Simulation summary

| Compound | Symmetry | System | Functional | Surface energy per unit area [J/m^2] | experimental value |
|---|---|---|---|---|---|
| MgAl2Se4 | R-3m | (0001) surface | r2SCAN+rVV10 | 0.1 | - |
| orthorhombic Be2ZnS3 | Cmc21 | (010)-oriented surface | r2SCAN | 0.6 | - |
| tetragonal Cu9SrSi4 | I4/mcm | (112)-oriented surface | r2SCAN | 1.5 | - |
| Pd4GaGe3 | Cm | (31-2) surface | r2SCAN | 0.9 | - |
| hexagonal Cr3Ta2Si | P63/mmc | (11-20)-oriented surface, ISPIN = 1 | r2SCAN+rVV10 | 3.6 | - |
| tetragonal Ni2UGe2 | I4/mmm | (105)-oriented surface | r2SCAN | 1.4 | - |
| K2HgSnTe4 | I-42m | (301) surface | r2SCAN | 0.3 | - |
| Sr3Sb2O8 | R-3m | (10-11) surface | r2SCAN | 1.1 | - |
| Y3Pd | Pnma | (021) surface | r2SCAN | 1.1 | - |
| orthorhombic ZrAsS | Immm | (011)-oriented surface | r2SCAN+rVV10 | 0.8 | - |
| orthorhombic Ir2Y2Ge | Immm | (103)-oriented surface | r2SCAN | 1.4 | - |
| orthorhombic CdGeN2 | Pna21 | (100)-oriented surface | r2SCAN | 1.5 | - |
| triclinic CuAg2AsO4 | P1 | (1-10)-oriented surface | r2SCAN | 0.5 | - |
| Zr2Fe3Al | P63/mmc | (10-12) surface | r2SCAN+rVV10 | 2.5 | - |
| hexagonal Ga2Ca | P63/mmc | (20-23)-oriented surface | r2SCAN | 1.0 | - |
| hexagonal In3Pd2Y3 | P-62m | (20-21)-oriented surface | r2SCAN | 1.1 | - |
| monoclinic SnZnCu2Te2Se2 | C2 | (22-1)-oriented surface | r2SCAN+rVV10 | 0.5 | - |
| hollandite TiO2 | I4/m | (310) surface | r2SCAN | 0.6 | TiO2 (rutile, P42/mnm): mean surface energy = 2.2 J/m² (calorimetry) |
| monoclinic Ti2ThO6 | C2/m | (010)-oriented surface | r2SCAN | 1.0 | - |
| orthorhombic Ge4Te3S | Pmn21 | (010)-oriented surface | r2SCAN | 0.2 | - |
| cubic Tc2WHf | Fm-3m | (111)-oriented surface | r2SCAN | 3.3 | - |
| tetragonal InCd2CuSe4 | I-42m | (001)-oriented surface | r2SCAN+rVV10 | 0.6 | - |
| tetragonal Pr3La | I4/mmm | (111)-oriented surface | r2SCAN | 0.9 | - |
| monoclinic ZrSc3O | Cm | (11-1)-oriented surface | r2SCAN+rVV10 | 1.7 | - |